When a neutral Sr-on-Ba antisite in Ba2SrZn (P4/mmm) (32-atom cell, from the pure elements) is calculated with PET-OMat-S (machine-learned potential), the E_form is 0.03 eV.

We ran LDA on a neutral Sb antisite on the In site in Ga3 In1 P3 Sb1 (Pmm2, No. 25) (32-atom host supercell, chemical potentials taken from the elemental phases) (remark: doubtful: it includes the strain energy of another functional's geometry) and found that its E_form is 1.38 eV.

We ran LDA on a Rb atom occupying a Cs lattice site in Cd1 Cs1 Li1 Te2 (I-4m2, No. 119) (sublattice concentration 1/9) (remark: doubtful: it includes the strain energy of another functional's geometry) and found that its substitution energy E_sub is 0.28 eV.

We ran PBEsol on the Ag1 Cu6 (010) surface (Immm, No. 71) (5.2-Å-thick slab) and found that its workfunction is 4.57 eV.

We ran r2SCAN on the Au1 Bi2 Sr1 (100) surface (P4/nmm, No. 129) (9.5-Å-thick slab) and found that its workfunction is 3.58 eV.

When a neutral missing Sb atom (site 4 of 6) in Al1 Ga1 In4 Sb6 (P3m1, No. 156) (36-atom host supercell, chemical potentials taken from the elemental phases) is calculated with AM05 (remark: doubtful: it includes the strain energy of another functional's geometry), the E_form is 2.53 eV.

When the (110) surface of HfZr5Ru4 (P4/mmm) (6.9 Å film) is calculated with PBEsol, the workfunction is 4.22 eV.

We ran r2SCAN on the Ga3 Nb1 Ti4 (100) surface (I4/mmm, No. 139) (6.5-Å-thick slab) and found that its surface energy per unit area is 1.96 J/m^2.

Experimentally, V2O5 (Pmmn) has a formation enthalpy of -370.6 kcal/mol (298.15 K). When α-vanadium pentoxide (Pmmn, No. 59) is calculated with r2SCAN+D3(BJ), the formation energy per atom is -2.45 eV per atom.

We ran r2SCAN on the Heusler NbNi2Sn (110) surface (6.5-Å-thick slab) and found that its surface energy per unit area is 1.57 J/m^2.

When a neutral Ni antisite on the Pt site (4-fold site) in Ga4 La2 Ni1 Pt3 (P-4m2, No. 115) (30-atom host supercell, chemical potentials taken from the elemental phases) is calculated with PBEsol, the E_form is 0.90 eV.

We ran PET-OMat-S (machine-learned potential) on Au1 La1 Si1 (P-6m2, No. 187) and found that its arithmetic mean of the Voigt and Reuss shear moduli is 38.27 GPa, its Young's modulus E in the Hill approximation is 99.67 GPa, its elastic stiffness constant C11 is 157.8 GPa, its elastic stiffness constant C12 is 70.45 GPa, its elastic stiffness constant C13 is 56.28 GPa and its elastic stiffness constant C33 is 99.85 GPa.

We ran PET-OMat-S (machine-learned potential) on the Co5 Fe2 Si1 (100) surface (Pbam, No. 55) (9.6-Å-thick slab) and found that its surface energy per unit area is 2.53 J/m^2.

When In2 Se1 Te1 (P-3m1, No. 164) is calculated with LDA (remark: doubtful: the gap is so narrow that the bands may be crossed or inverted), the calculated Eg is 0.09 eV.

When the Cu1 Zr8 (001) surface (I4/mmm, No. 139) (6.3-Å-thick slab) is calculated with HSE06, the DOS near EF (about ±0.2 eV) is 1.009 states/eV per atom.

When SrPbCrReO6 (F-43m) is calculated with PBEsol (remark: doubtful), the atomic volume is 11.8 A^3/atom.

When the Ca1 F6 Ga1 Li1 (11-20) surface (P312, No. 149) (10.2-Å-thick slab) is calculated with sX-LDA, the calculated Eg^dir is 7.577 eV.

We ran r2SCAN-L on a Ru atom occupying a Cu lattice site in L12 PdCu3 (Pm-3m, No. 221) (sublattice concentration 1/24) (remark: doubtful) and found that its total spin magnetic moment of the cell is 0.000 μB.

We ran r2SCAN+rVV10 on Pt1 Ru3 W2 (P1, No. 1) and found that its atomic volume is 14.5 A^3/atom.

When the Fe2 Mn1 Ni3 (010) surface (Amm2, No. 38) (3.4-Å-thick slab) is calculated with PBEsol, the mean NN distance is 2.384 Å, the slab thickness between the outermost nuclei is 2.675 Å and the minimum atomic pair distance r_min is 2.342 Å.

We ran LDA on a neutral Te-on-Sb antisite in Ge4Sb2Te7 (R-3m) (52-atom cell, from the pure elements) and found that its E_form is 0.87 eV.

We ran HSE06 on the As1 Au1 H1 La1 (11-20) surface (P3m1, No. 156) (6.5-Å-thick slab) and found that its calculated Eg is 0.71 eV.

We ran HSE06 on Ga substituting for Al (site 1 of 2) in CuAl3 (I4/mmm) (1 in 24) and found that its substitution energy E_sub is 0.04 eV.

When an As atom occupying a Sb lattice site in B2 Ba1 O7 Sb2 (R32, No. 155) (sublattice concentration 1/8) is calculated with HSE06, the substitution energy E_sub is -0.21 eV.

We ran LDA on a neutral Ge vacancy in La8Ge3Se5 (R-3m) (32-atom cell) and found that its DOS near EF (about ±0.4 eV) is 0.427 states/eV per atom.

We ran r2SCAN+SOC on a Sb atom occupying a Si lattice site (site 1 of 2) in Au1 Ca1 Si3 Sr1 (Fmmm, No. 69) (sublattice concentration 1/12) and found that its DOS near EF (about ±0.4 eV) is 0.230 states/eV per atom.

We ran r2SCAN+D3(BJ) on a Bi atom occupying a Te lattice site (next to 2 Hf and 1 Zr) in Hf3 S5 Te3 Zr1 (Pm, No. 6) (sublattice concentration 1/6) and found that its substitution energy E_sub is 1.51 eV.

We ran EAM (force field) on Au5Cu3 (P4/mmm) and found that its elastic stiffness constant C44 is 60.85 GPa, its Poisson's ratio from the Hill-averaged bulk and shear moduli is 0.384, its isotropic aggregate VP is 3.393 km/s, its polycrystalline transverse sound velocity is 1.473 km/s and its elastic Debye temperature θD is 200.5 K.

When the Cd1 Mg2 S2 Se1 (010) surface (Cmc2_1, No. 36) (3.6-Å-thick slab) is calculated with HSE06, the mean NN distance is 2.400 Å, the slab thickness between the outermost nuclei is 2.220 Å and the minimum atomic pair distance r_min is 2.357 Å.

We ran r2SCAN on a Si atom occupying an O lattice site (next to 1 Al and 2 W) in Al1 O4 W1 (Cmmm, No. 65) (12.5% Si substitution) (remark: doubtful: the average over energy may be far from the value at the Fermi level itself, and can even change the other way) and found that its DOS near EF (about ±0.4 eV) is 0.226 states/eV per atom.

When the Mo7 V5 (100) surface (C2/m, No. 12) (19.4-Å-thick slab) is calculated with HSE12s, the calculated Eg is 0.00 eV.

When a Si atom occupying an As lattice site in As2 Ca1 Rb2 Sr1 (P-4m2, No. 115) (sublattice concentration 1/8) is calculated with r2SCAN, the total spin magnetic moment of the cell is 1 μB.